Within optB88-vdW//rev-vdW-DF2, atomic Cl adsorbed on Si-terminated tetragonal MoSi2(112) precovered with 4.0 N(CH3)2 per nm² (1.24 nm² cell) (remark: the same calculation in rev-vdW-DF2 missed its lab check on clean surfaces) is found to have a ΔE_ads (negative for stable adsorption) of -3.62 eV and a coverage-induced change in adsorption energy from the clean surface (positive if weaker) of 0.14 eV.
MeNH2 adsorbed on bare monoclinic ZrO2(-111) (coverage 0.75 per nm², intact) was studied in RPBE-D3//r2SCAN+rVV10, where its binding energy to the surface (negative if bound) equals -1.32 eV.